Simulation summary

CaFHO in P213, No. 198, gap: HSE06, wavelength: 193, thickness: 500; r2SCAN with independent particles and HSE06's gap; spread in the absorption edge across light polarizations 0.00 eV; linear absorption coefficient at a wavelength of 193 nm 0.00 per μm; electronic contribution to the relative permittivity at the independent-particle level 2.36; Abbe number V_d 76.1
AgAsNa2 in Cmcm, No. 63; r2SCAN (remark: without LO-TO splitting); highest-frequency Γ mode without LO–TO splitting 242 1/cm
K2O13W4 in P6, No. 168; LDA; lowest principal piezoelectric d coefficient (E ∥ polar axis) -20.5 pC/N; max. thickness-shear k² 19.3 %; max. clamped-film piezoelectric constant e31,f 3.36 C/m²; maximum piezoelectric energy-harvesting FOM (e31,f)²/(ε_0ε_r) 18.8 GPa
As3S6Sb in Pc, No. 7; at 0 K, r2SCAN+rVV10; maximum r_ij^S 3.71 pm/V; largest product of refractive index cubed and clamped Pockels coefficient 74.4 pm/V; maximum clamped electro-optic figure of merit n³r/ε (ε along the field) 6.47 pm/V
BaNi2P2 in I4/mmm, No. 139; r2SCAN; solar absorptivity of a planar surface 47 %; localized surface plasmon resonance quality factor −ε_1/ε_2 at 532 nm 0.00; R at 532 nm 30 %; visible light transmittance of a film 10 nm thick 53 %; polarization contrast in reflectance at 532 nm 26 points; ratio of the second-largest to the largest principal plasma energy 1
Ca2O3Tl2 in R-3m, No. 166; a calculation of effective masses (r2SCAN on HSE06's structure, without spin-orbit coupling); largest principal effective mass of holes 2.40 m_e; VB1–VB2 splitting at the VBM 0.64 eV; smallest splitting between the lowest and next conduction bands near the conduction band minimum 0.37 eV; minimum splitting between the top two valence bands near the VBM 0.06 eV
Na3PaTe4 in Cmmm, No. 65; r2SCAN+rVV10; density 5.35 g cm⁻³; decomposition energy ΔE_d (compound minus competing phases) 28 meV atom⁻¹; cohesive energy per atom 3.63 eV per atom
KLi2Sb in Pmmn; r2SCAN+rVV10; formation enthalpy -0.69 eV per atom
Hf3N4 in C2/m, No. 12; time-dependent LDA; main EELS peak energy (TDDFT) 22.2 eV
Cl6Pb2Sr in P-62m, No. 189; vdW-DF-cx; average volume per atom 24.8 Å³ per atom
HfN2O3Ti2 in Cmcm, No. 63; an independent-particle absorption spectrum (r2SCAN, shifted to HSE06's gap); birefringence at 589 nm 0.450; refractive index n (λ = 589 nm) 2.62; calculated optical absorption edge minus bandgap 0.43 eV
ε-CoSi; r2SCAN; density 6.86 g cm⁻³; decomposition energy ΔE_d (compound minus competing phases) -105 meV atom⁻¹; cohesive energy per atom 5.18 eV per atom; DOS(E_F) 0.14 per eV per atom [lab value: density 6.6 g/cm³ (cubic)]